{"compound": "freestanding (111)-oriented monoclinic Hf0.5Zr0.5O2 (P21/c) thin film with a thickness of 6 cation layers", "system": "Hf and Zr in alternate planes, bare, doped with 2 Y for Hf and 1 O vacancy per 49 Å² cell, dopants in the middle layers", "method": "LDA on r2SCAN+rVV10 geometries", "remark": "not checked against measurements", "solution energy with chemical potentials set by bixbyite-type Y2O3 and m-HfO2 [eV per Y]": 0.659, "magnitude of the doping-induced change in the vacuum-level step [eV]": 0.24}
{"compound": "antipolar Pbca HfO2 (001) slab in vacuum (6 cation layers)", "system": "Y one cation layer below the outermost, 2 Y-for-Hf substitution and 1 missing O per 52 Å² cell, nothing adsorbed, axes of the 10.0 × 5.2 × 5.0 Å cell", "method": "r2SCAN on r2SCAN+rVV10 geometries", "remark": "not checked against measurements; includes a lasting rearrangement of the host; includes a move of the O vacancy to the surface", "solution energy with chemical potentials set by bixbyite-type Y2O3 and m-HfO2 [eV per Y]": 0.024, "change in the vacuum level difference across the slab relative to the undoped slab (surface closer to the dopants minus surface farther away) [eV]": -0.53}
{"compound": "freestanding ZrO2 membrane with (010) faces and 6 cation layers, derived from the polar oIII polymorph (Pca2_1)", "system": "2 Y_Zr (top cation layer) + 1 V_O per 2×1 cell, cell area 54 Å², clean slab, polar axis ∥ [001]", "method": "PBEsol on r2SCAN+rVV10 geometries", "remark": "not checked against measurements", "solution energy with chemical potentials set by bixbyite-type Y2O3 and m-ZrO2 [eV per Y]": -0.022, "change in the vacuum level difference across the slab relative to the undoped slab (surface closer to the dopants minus surface farther away) [eV]": -1.40}
{"compound": "a free-standing (101) film of 6 cation layers cut from anatase (I41/amd) TiO2", "system": "2×1 cell, bare, doped with 1 Y for Ti and 1 interstitial H per 39 Å² cell, dopants in the outermost cation layer", "method": "r2SCAN+rVV10", "remark": "not checked against measurements", "solution energy (taking up bixbyite Y2O3 and H2O and giving off rutile TiO2) [eV per Y]": -0.175, "change in the vacuum level difference across the slab relative to the undoped slab (surface closer to the dopants minus surface farther away) [eV]": -1.49}
{"compound": "freestanding (0001)-oriented film of wurtzite GaN (P63mc, 7 cation layers thick)", "system": "2×2 cell, 3 pairs of OH⁻ (+ face) and H⁺ (− face), 1 Ga → Y per 35 Å² cell, dopants mid-film in the middle layers", "method": "one-shot HSE06 on r2SCAN+rVV10 orbitals and geometries", "remark": "not checked against measurements", "solution energy (taking up rock-salt YN and giving off wurtzite GaN) [eV per Y]": 2.006}